Computed values

With HSE06 on r²SCAN geometries, we obtain for a Ga atom (bonded to 4 O; 2.28 Å from the defect) at interstitial H (charge -1; as a hydroxyl; nearest metals Ga at 2.3 Å, Ga at 2.5 Å, In at 2.5 Å, In at 3.2 Å and In at 3.2 Å) in amorphous indium gallium oxide with an atomic In:Ga ratio of 1:1 (remark: such values missed their lab check; a learned potential made the glass; metals trap two of the electrons, and in HSE06 such forms are almost never as stable as charge +1; includes a lasting rearrangement of the glass) a ⁷¹Ga quadrupolar coupling constant C_Q of 14.8 MHz.
Calculations on a CuInP2S6-type monolayer of CuAlP2Se6 (in a form with no polar shift, on its own relaxed lattice) with DFT (r2SCAN) (remark: not checked against measurements) yield an E_rel (reference: polar phase) of 86.44 meV per 10-atom cell.
With LAK with a full core hole on r²SCAN geometries, we obtain for an O atom (of a hydroxyl; neighbours Ga at 1.93 Å (which has 5 O), In at 2.21 Å (6 O), Ga at 2.34 Å (5 O); H at 0.983 Å; 0.98 Å from the defect) at interstitial H (charge +1; as a hydroxyl; nearest metals Ga at 2.4 Å, In at 2.6 Å, Ga at 2.8 Å, Ga at 2.9 Å and In at 3.0 Å) in amorphous In-Ga oxide (In:Ga = 2:1) (1 eV broadening, energy scale calibrated to ZnO's measured peak) (remark: not checked against measurements; a learned potential made the glass) an O K-edge absorption intensity at the top of peak 1 of 2 (as a cross section) of 1.14 Mb and an O K-edge XAS intensity at the top of peak 2 of 2 (as a cross section) of 1.13 Mb.
With harmonic transition-state theory on RPBE//rev-vdW-DF2, we obtain for the splitting of surface-bound SiI3CH3 into surface-bound SiI2CH3 and one iodine adatom on the silicon/titanium-terminated (131) face of C54 TiSi2 (a-axis shortest, c-axis longest) (remark: it probably has a faster way to split; further bonds break past the saddle) a log₁₀(k_−1/s⁻¹), reverse step, per site with θ = 1 for each reacting adsorbate, T = 300 °C of 0.0 and a log10 of the reactive sticking coefficient at 300 °C of 0.0.
Calculations on a metal with a share of the trapped electrons at an O vacancy holding one H (charge -1; with two electrons trapped on metals) in a-Ga2O3 with HSE06 ΔSCF on r²SCAN geometries (remark: not checked against measurements; a learned potential made the glass; without the cell's charged background, about 0.2 eV higher per unit of positive charge; some sites aren't minima in HSE06; some sites include a lasting rearrangement of the glass) yield an average Ga 2p chemical shift at 52 gallium sites from the mean gallium binding energy in the defect-free film of -0.53 eV, a minimum Ga 2p core-level binding-energy shift over 52 Ga sites (relative to the Ga mean in the defect-free film) of -1.44 eV, a highest Ga 2p core-level shift among 52 Ga sites, relative to the mean Ga 2p binding energy of the defect-free film of -0.02 eV, a mean Ga 2p binding-energy shift of the 3 sites coordinated by 2 O and 1 H, referenced to the mean for Ga in the defect-free film of -0.28 eV, an average Ga 2p binding energy shift of the 37 Ga atoms coordinated by 3 O, with respect to the Ga average in the defect-free film of -0.51 eV and a mean Ga 2p binding-energy shift of the 4 sites coordinated by 3 O and 1 H, referenced to the mean for Ga in the defect-free film of -0.68 eV.
With B2GP-PLYP-D3(BJ)//ωB97X-D3(BJ), we obtain for the gas-phase dissociative ionization e⁻ + Ru(NH2)(hfac)(CO)2 → Ru(NH2)(hfac)(CO) + CO⁺ + 2 e⁻ (hfac: hexafluoroacetylacetonato) (remark: not checked against measurements; a ground state's spin is unsure) a 0 K thermochemical threshold energy of 15.78 eV.
With ωB97M-V/SMD//B3LYP-D4, we obtain for Si–O scission in SiH3-OH(aq) by F⁻(aq) (3 further explicit waters, etchant at 1 mol/L, associative path) (remark: this method missed its lab check) a product-complex free energy at 25 °C, referenced to the free reactants of 82.6 kJ mol⁻¹.
With optB88-vdW//rev-vdW-DF2, we obtain for H transfer from adsorbed CH3CH(CH3)OH to the surface, leaving adsorbed CH3CH(CH2)OH, on Ir(111) already bearing 1.9 MeCp ligands per square nanometer (1.61 nm² cell) (remark: the same calculation in rev-vdW-DF2 missed its lab check on clean surfaces' barriers; any barrier to entering the layer is left out) a saddle-point energy with respect to the gaseous reactant of 0.12 eV.
Calculations on the complex formed by hydrogen at an interstitial site and a substitutional tin dopant (H(i)–Sn(Ge)) in diamond-cubic Ge (at the measured lattice, charge 0, spin 1/2, about C3v symmetry, nucleus: Ge with 4 Ge at 2.44 to 2.45 Å and 1 H at 2.77 Å, 3.97 Å from the atom with the most spin, mean of 3 alike) with PBEsol on HSE06 geometries (remark: this charge is never the stable one; not a gapped ground state in this method; sensitive to the k-mesh; the isotropic part lacks core polarization) yield a ⁷³Ge Fermi contact hyperfine interaction of -8.94 MHz and a ⁷³Ge dipolar hyperfine constant T (A∥ = a_iso + 2T) of -0.78 MHz.
Calculations on HfF3/HfSi(210) (Si termination, lattice parameters b < c < a) with rev-vdW-DF2 yield a shortest Hf–Si bond length between adsorbate and surface of 2.68 Å, a shortest Hf(adsorbate)–Hf(surface) bond length of 3.32 Å, a shortest F–Hf bond length between adsorbate and surface of 2.21 Å and a d_max(Hf-F) within the adsorbate of 2.05 Å.
With DFT (r2SCAN), we obtain for vanadium replacing cerium in ceria (CeO2) a d_min(V–O), q = +2 of 1.76 Å, an off-center displacement of V (charge state +2) of 0.04 Å, a d_min(V–O), q = +1 of 1.76 Å, an off-center displacement of V (charge state +1) of 0.00 Å, a d_min(V–O), q = -1 of 2.08 Å and an off-center displacement of V (charge state -1) of 0.26 Å.
With HSE06 on r²SCAN geometries, we obtain for an O atom (bonded to 2 In and 1 Ga; 3.66 Å from the defect) at an O vacancy holding two H (charge +2; as one H on metal and a hydroxyl; the missing O was bonded to 3 In and 1 Zn; nearest metals Zn at 1.9 Å, In at 2.1 Å, In at 2.2 Å, Ga at 3.7 Å and In at 3.8 Å) in amorphous In-Ga-Zn-O (In:Ga:Zn = 2:1:2) (remark: such values missed their lab check; a learned potential made the glass) a NQCC C_Q for ¹⁷O of 5.29 MHz.
With r²SCAN+rVV10 on rev-vdW-DF2 geometries, we obtain for an ordered monolayer of the sulfonic acid C12H26O3S (R-SO3H → RSO3* + H*, R = dodecyl, H* on a surface anion) on bare tetragonal SrTiO3(001), SrO-ended (3.3 molecules per nm², 1 per cell) (remark: not checked against measurements) a SAM formation energy per molecule vs the unfunctionalized surface and gas-phase precursor (negative if exothermic) of -3.95 eV.
Calculations on lateral Ga diffusion within the coincidence-lattice interface of Cu(111) on N-terminated TiN(111) (matched at 4:3 surface cells, rotated by 30°, TiN strained by -2.4% and -2.4%) with RPBE (remark: the same calculation in r2SCAN missed its lab check; an idealized interface) yield an E(substitutional Ga) − E(most stable Ga state there) of 0.00 eV and a relative energy of the substitutional Ga–vacancy pair on Cu sites, referenced to the most stable Ga state there of 0.05 eV.
With hybrid DFT (HSE06), we obtain for monolayer puckered GeS (free-standing) containing Si_Ge (remark: such values missed their lab check) a trap level Et − Ev (0/1+) of 0.16 eV, a trap depth Ec − Et (0/1+) of 2.30 eV and a CTL (+1/0) w.r.t. vacuum of -5.44 eV.
With r²SCAN+rVV10, we obtain for t-phase HfO2 (space group P42/nmc) with 12.5 cation% La and 6.25 cation% Mo (stress-free, one quasi-random Hf26La4Mo2O64 cell) (remark: not checked against measurements; the tetragonal cell is distorted, and is tetragonal only on average) an ε∞ (mean) of 4.81.
With ωB97M-V/SMD//B3LYP-D4 with no outer waters and a literature proton hydration energy, we obtain for the aqueous equilibrium [Ce(C2H6O7P2)(H2O)6]⁺ ⇌ [Ce(C2H5O7P2)(H2O)6] + H⁺ (ligand, in any protonation state: 1-hydroxyethane-1,1-diphosphonate) (remark: this method missed its lab check; the method's mean absolute error on like measurements is 4.1 log units) a pKa value at 25 °C of 2.4 and a ΔG°_rxn(25 °C) of 14.0 kJ mol⁻¹.
Calculations on B_Pd in a-Pd80Si20 (mean over sites) with RPBE on r²SCAN geometries (remark: not checked against measurements; a learned potential made the glass) yield an E_sub with μ_B and μ_Pd set to the bulk elements of 1.09 eV.
Calculations on a (001) superlattice composed of the perovskites BaTiO3 and BaSnO3 (1 and 1 cation planes in turn, stress-free, space group Amm2, pseudocubic axes a ≤ b) with PBEsol on r²SCAN+rVV10 geometries (remark: not checked against measurements) yield a mean Born dynamical charge of barium in the a direction of 2.80 e, an avg. Ba Born effective charge (BEC, bb component) of 2.80 e, an avg. Ba Born effective charge (BEC, cc component) of 2.76 e, a mean Born dynamical charge of titanium in the a direction of 5.52 e, an avg. Ti Born effective charge (BEC, bb component) of 5.52 e and an avg. Ti Born effective charge (BEC, cc component) of 5.73 e.
Calculations on gaseous SiBr(OMe)2 (name: bromodimethoxosilicon) with binary-encounter-Bethe (BEB) theory on G0W0 levels//ωB97X-D3(BJ) (remark: not checked against measurements) yield a total electron-impact ionization cross section at 10 eV of 0.179 Å², a total electron-impact ionization cross section at 12 eV of 0.719 Å², a total electron-impact ionization cross section at 15 eV of 2.55 Å², a total electron-impact ionization cross section at 20 eV of 6.11 Å², a total electron-impact ionization cross section at 30 eV of 11.3 Å² and a total electron-impact ionization cross section at 50 eV of 15.6 Å².
Calculations on an O atom (in CH3O3S; bonded to S) of the adsorbed product of the step OH* + MeSO3H → O3SMe* + H2O on α-cristobalite SiO2(101) with 4.9 single silanols per nm² (coverage 0.61 per nm²) with r²SCAN ΔSCF on r²SCAN+rVV10 geometries (remark: not checked against measurements; the product may have lower forms) yield an O 1s binding energy minus that of O bonded to S in gaseous CH3SO3H of -0.23 eV.
Calculations on a hydroxyl's O at interstitial H (charge +1) in amorphous indium zinc oxide with an atomic In:Zn ratio of 1:5 with r²SCAN with half a core hole (remark: such values missed their lab check; a learned potential made the glass; some sites include a lasting rearrangement of the glass) yield a mean O K-edge absorption onset over 27 sites (cross-section threshold 0.25 Mb, 1 eV broadening, calibrated to the measured ZnO peak) of 533.51 eV, a 27-site minimum of the O K-shell photoabsorption threshold Eth (0.25 Mb crossing, 1 eV smearing, calibrated to the experimental ZnO peak position) of 532.66 eV, a photon energy at which the O K-edge absorption cross-section rises to 0.25 Mb (highest of 27 sites, 1 eV broadening, calibrated on the experimental ZnO peak) of 534.28 eV, a standard deviation (1σ) of the O K-edge absorption onset over 27 sites of 0.40 eV, an average O K-edge XAS onset for the 6 atoms with 1 In and 2 Zn nearest neighbors (σ_abs = 0.25 Mb, 1 eV broadening, calibrated against the measured peak of ZnO) of 533.29 eV and a 19-site average of the K-shell photoabsorption threshold Eth of O in 3-fold Zn coordination (0.25 Mb crossing, 1 eV smearing, calibrated to the experimental ZnO peak position) of 533.61 eV.
Calculations on interstitial H in amorphous In-Sn oxide (In:Sn = 9:1) (charge +1, as a hydroxyl whose O is bonded to Sn at 2.10 Å, In at 2.15 Å, In at 2.52 Å, with the next O 1.49 Å from H) with DFT (r2SCAN) (remark: a learned potential made the glass; this method's wavenumbers just missed their lab check) yield a harmonic O–H bond-stretching wavenumber of 2440 cm^-1, a length of the O–H bond of 1.031 Å and a H Bader charge of 0.63 e.
With hybrid DFT (HSE06), we obtain for N on O's site near the interface of Al2O3 on Al0.25Ga0.75N(0001) (2.8 Å into the amorphous Al2O3 from interface 1, the Ga face, (0001), of Al0.25Ga0.75N against Al2O3, at a site bonded to 4 Al) (remark: one site in one model; its depth differs with its charge) a net magnetic moment (spin only) in charge state +1 of 0.00 Bohr magnetons, a nearest-neighbor distance of the N atom, to O, charge state +1 of 1.437 Å and a Q(N) from IAO analysis, charge state +1 of -0.65 e.